DFT results

## TaNbRu2Cu4 (Pmm2), [001] axis strained uniaxially by +2%
r²SCAN results
lattice parameter along the a axis: 3.603 angstrom
b-axis lattice constant: 3.889 angstrom
lattice parameter c: 7.834 angstrom
volumetric mass density: 11.05 g cm⁻³
average distance from each atom to its closest neighbor: 2.592 angstrom
distance from tantalum to the closest atom in its first coordination shell: 2.532 angstrom

## Lu2Fe2O3Se2 (I4/mmm)
GGA-PBEsol results
remark: doubtful
average DOS within approximately ±0.2 eV of the Fermi level: 0.523 states/eV per atom

## Ga2SnGeO7 (Cm)
MACE-MPA-0 (machine-learned potential) results
remark: without LO-TO splitting
highest Γ-point phonon frequency: 826 cm-1

## CsSiH (P2_1/m)
GGA-PBEsol results
bulk modulus K: 15 GPa